DFT results

Ti6NiBi2 [P31m], neutral Ni interstitial, 27-atom cell; DFT-HSE06; density of states within about 0.4 eV of the Fermi energy: 0.544 states/eV per atom
NbO-type tungsten mononitride, (110) slab, 3.9 Å thick; rMS-RPBEl; density of states within about 0.2 eV of the Fermi energy: 0.789 states/eV per atom
Ba<sub>2</sub>MgAu<sub>4</sub>Si<sub>3</sub> [P-4m2], V<sub>Si</sub><sup>×</sup> center (4-fold site), 40-site supercell; HISS; density of states within about 0.4 eV of the Fermi energy: 0.348 states/eV per atom
SrIr<sub>2</sub>GaSn [Cmme]; DFT-PBEsol; density of states within about 0.4 eV of the Fermi energy: 0.439 states/eV per atom
orthorhombic La<sub>2</sub>CoO<sub>4</sub>; PBEsol+DMFT; maximum long-time d-shell magnetic moment in the paramagnetic phase: 2.803 Bohr magnetons; instantaneous d-shell moment (maximum over sites): 2.845 Bohr magnetons
Zr<sub>3</sub>Ir [I-42m]; PET-MAD-S 1.6 (machine-learned potential); ΔE<sub>f</sub>: -0.59 eV atom⁻¹
cubic Mn<sub>2</sub>FeGa, (110) slab, 6.0 Å thick; DFT-HSE06; density of states within about 0.2 eV of the Fermi energy: 0.243 states/eV per atom; spin polarization near E<sub>F</sub>: 34.77 %; highest spin moment of any atom: 4.045 Bohr magnetons
Au<sub>2</sub>CuSn<sub>4</sub> [C2/m], (001) slab, 17.6 Å thick; r²SCAN+D3(BJ)-ATM (remark: doubtful: it includes the strain energy of another functional's geometry); surface energy: 0.72 J/m^2